[DFT (r2SCAN)] Ge9Sn [R3m], neutral Ge vacancy (site 5 of 9), 30-atom cell: density of states within about 0.4 eV of the Fermi level = 0.208 states/eV per atom
[PBE+D3(BJ)] Au3Sb4Sn2 [P-3m1, no. 164], Ga on the Sb site (site 2 of 2), 6.25% Ga doping: density of states within about 0.4 eV of the Fermi level = 0.366 states/eV per atom
[DFT (r2SCAN)] VWS3Se [P3m1, no. 156]: density of states within about 0.4 eV of the Fermi level = 0.208 states/eV per atom, spin polarisation near the Fermi level = -38.58 %, largest spin moment on one atom = 0.844 μB
[DFT (LDA)] Ta3CN2 [R32], Mo substituting for Ta, 1 in 12: density of states within about 0.4 eV of the Fermi level = 0.385 states/eV per atom
[vdW-DF-C09] WMoTe4 [Pm], neutral W vacancy (site 1 of 2), 24-atom cell: density of states within about 0.4 eV of the Fermi level = 0.501 states/eV per atom
[DFT (r2SCAN)] MoZr3C4 [R-3m, no. 166], B on the C site (next to 3 Mo and 3 Zr), 6.25% B doping: density of states within about 0.4 eV of the Fermi level = 0.236 states/eV per atom
[r2SCAN+rVV10] VAlC2 [P3m1, no. 156]: density of states within about 0.4 eV of the Fermi level = 0.206 states/eV per atom
[vdW-DF-cx] NbSiC2 [P3m1, no. 156]: density of states within about 0.4 eV of the Fermi level = 0.324 states/eV per atom